DFT results

At the r2SCAN level, ScIr3B (No. 221) shows a reflectance trough wavelength of 660 nm and a reflectance at the local minimum of the reflection spectrum of 40 %. According to r2SCAN, MoRu3 (No. 44) has a reflectance trough wavelength of 740 nm and a reflectance at the local minimum of the reflection spectrum of 66 %. At the r2SCAN level, ErPtSn (No. 189) shows a reflectance trough wavelength of 450 nm and a reflectance at the local minimum of the reflection spectrum of 40 %. According to r2SCAN, SrNi2Sb2 (P4/nmm) has a reflectance trough wavelength of 440 nm and a reflectance at the local minimum of the reflection spectrum of 31 %. According to r2SCAN+rVV10, Au4Bi3Sb (No. 221) has a reflectance trough wavelength of 650 nm and a reflectance at the local minimum of the reflection spectrum of 75 %. According to r2SCAN, Ti6Al2O (No. 225) has a reflectance trough wavelength of 610 nm and a reflectance at the local minimum of the reflection spectrum of 46 %. According to r2SCAN, Co7Zn (No. 225) has a reflectance trough wavelength of 430 nm and a reflectance at the local minimum of the reflection spectrum of 49 %. At the r2SCAN level, Cu3Al (No. 62) shows a reflectance trough wavelength of 460 nm and a reflectance at the local minimum of the reflection spectrum of 40 %.